First-principles data

PBE predicts that Mg3 O4 Zn1 [Pm-3m] has a static permittivity of 13.8.